Computed values

compound; symmetry; method; C11 [GPa]; C12 [GPa]; C13 [GPa]; C33 [GPa]; C44 [GPa]
AgNbS₂; P6₃/mmc; DFT (r2SCAN); 158; 40.2; 57.3; 303; 10.9